First-principles data

Compound & Symmetry & measured & Method & Remark & Result \\
\hline
trigonal O9Sr3Ti2Y & P-3m1, #164 & - & hybrid DFT (HSE06) & - & theoretical energy band gap 0.0 eV \\
monoclinic Cu7Ga3La2 & P2/m, #10 & - & DFT (r2SCAN) & - & bulk modulus K 104 GPa \\
Nb2VC2 & C2/m & - & DFT (r2SCAN) & - & small-sphere absorption in water over the 400–700 nm range 13 μm²/μm³; small-sphere absorption in water over the 700–1350 nm range 5.1 μm²/μm³ \\
monoclinic Br4KORe & C2/m, #12 & - & r2SCAN+rVV10 & - & magnetic moment 0.0 μB/atom \\
W4Fe2C & Fd-3m & - & DFT (r2SCAN) & - & saturation magnetisation μ_0M_s 0.54 T; P(EF) -17 % \\
monoclinic Co5Pd & C2/m, #12 & - & DFT (r2SCAN) & - & mean net atomic charge of Co from Bader analysis 0.09 e; mean net atomic charge of Pd from Bader analysis -0.47 e \\
RbLu5Te8 & C2/m & - & r2SCAN+rVV10 & - & E above hull 3 meV atom⁻¹; cohesive energy Ec 4.68 eV per atom; crystallographic density Dx 6.86 g/cm^3; formation energy with SOC -1.542 eV per atom \\
tetragonal Ge2PdZr2 & P4/mbm, #127 & - & DFT (r2SCAN) & - & orbital-resolved DOS at EF for Zr 4d (eV⁻¹ per Zr atom) 0.98; orbital-resolved DOS at EF for Pd 4d (eV⁻¹ per Pd atom) 0.37; orbital-resolved DOS at EF for Ge 4s (eV⁻¹ per Ge atom) 0.005; orbital-resolved DOS at EF for Ge 4p (eV⁻¹ per Ge atom) 0.12 \\
orthorhombic CdTe (cadmium telluride) & Pnma, #62 & CdTe (phase not stated): electron mass 0.096 m_e (zone-centre band edge, estimated for 0 K); CdTe (zincblende, F-43m): electron mass 0.11 m_e (300 K) & r2SCAN+rVV10 & - & electron effective mass along the b axis 0.15 m0; electron effective mass along c 0.16 m0; electron effective mass me* along the a direction 1.5 m0 \\
tetragonal FeMn2NZn & P4/mmm, #123 & - & DFT (r2SCAN) & - & mean net atomic charge of Mn from Bader analysis 0.75 e; mean net atomic charge of Fe from Bader analysis 0.45 e; mean net atomic charge of Zn from Bader analysis -0.33 e; mean net atomic charge of N from Bader analysis -1.63 e \\
monoclinic GdI3 (gadolinium iodide) & C2/m, #12 & GdI3 (R-3): formation enthalpy -594 kJ/mol (298 K) & r2SCAN+rVV10 & - & E_f -1.6 eV per atom \\
monoclinic BiFe2Pd8 & C2/m, #12 & - & DFT (r2SCAN) & - & orbital-resolved DOS at EF for Fe 3d (eV⁻¹ per Fe atom) 0.84; orbital-resolved DOS at EF for Pd 4d (eV⁻¹ per Pd atom) 0.31; orbital-resolved DOS at EF for Bi 6s (eV⁻¹ per Bi atom) 0.089; orbital-resolved DOS at EF for Bi 6p (eV⁻¹ per Bi atom) 0.40 \\
cubic CoGeNiZn & F-43m, #216 & - & DFT (r2SCAN) & metallic, and in good metals electrons carry most of the heat & Pugh's ratio B/G 2.45; longitudinal sound velocity 5.40 km/s; shear wave velocity 2.77 km/s; vm 3.11 km/s; Debye characteristic temperature 406 K; minimum phonon thermal conductivity 1.2 W/(m K) \\
tetragonal C7H4CuNS2 & I-4, #82 & - & r2SCAN+rVV10 & - & conduction-band density-of-states effective mass 7.3 m0; Nc at 300 K 4.9e+20 cm^-3; energy offset of the second conduction band from the first 0.01 eV; valence band DOS mass 14 m0; effective DOS Nv (T = 300 K) 1.3e+21 cm^-3; valence-band separation Ev1 − Ev2 0.28 eV \\
tetragonal AuGa2Hf2 & P4/mbm, #127 & - & DFT (r2SCAN) & - & magnitude of e²qQ/h at the Ga site 25.3 MHz; highest NQR transition frequency for Ga 12.7 MHz \\
monoclinic Ba2S2SnTe2 & P21/m, #11 & - & r2SCAN+rVV10 & - & DOS-weighted average of E − E_VBM over occupied Te 5s states -10.34 eV; Te 5p orbital occupancy per atom 4.8; DOS-weighted average of E − E_VBM over occupied Te 5p states -1.62 eV; S 3p orbital occupancy per atom 5.0; DOS-weighted average of E − E_VBM over occupied S 3p states -2.42 eV \\